| Crystal | Space group | System | experiment | Method | Remark | E_form [eV/atom] |
|---|---|---|---|---|---|---|
| WVS4 | - | sheet | - | DFT (LDA) | doubtful: it includes the strain energy of another functional's geometry | -1.03 |
| monoclinic Ge11Si | No. 8 | - | - | DFT-PBE | doubtful: it includes the strain energy of another functional's geometry | 0.03 |
| rock-salt AgCl | - | - | formation enthalpy -127.07 kJ/mol (cerargyrite, 298 K) | DFT-r2SCAN | - | -0.62 |
| monoclinic Fe8Co5Ni3 | No. 10 | - | - | DFT-PBE | - | -0.01 |
| rhombohedral SrHgCl3 | No. 161 | - | - | PET-MAD-S 1.6 (machine-learned potential) | - | -1.78 |
| tetragonal TiSiO4 | No. 113 | - | - | SevenNet-0 (machine-learned potential) | - | -2.77 |
| K4Au6S5 | P31m | - | - | PW91 | - | -0.64 |
| hexagonal InBiO2 | No. 194 | - | - | DFT-PBE | - | -0.90 |
| rhombohedral SrAl2SnO6 | No. 155 | - | - | DFT-PBEsol | - | -2.54 |
| cubic Ba2ZrTiO6 | No. 225 | - | - | revTPSS | - | -3.23 |
| monoclinic Co3Ni5Si8 | No. 6 | - | - | DFT-PBE | - | -0.52 |
| orthorhombic MgHgSeTe | No. 25 | - | - | DFT (LDA) | - | -0.55 |